Calculated properties

We ran VASP (PBEsol, Makov-Payne) on the C defect in Al$_{30}$Ga$_{16}$B$_{2}$N$_{48}$ (−2% strain) and found that its depth of the (+/−) level is 0.178 eV and its energy for optical ionization is 1.80 eV.
When Re$_{47}$In (P$\bar{6}$2m, no. 189) is calculated with DFT (r2SCAN), the E$_{form}$ is 0.03 eV/atom.
When LiMgHf2Al2 (P-4m2) is calculated with DFT (PBE), the net magnetic moment μ is 0.00 μB per atom.
When LiAlGeO$_{4}$ (Imma, no. 74) is calculated with DFT (r2SCAN), the theoretical lowest direct bandgap is 4.83 eV.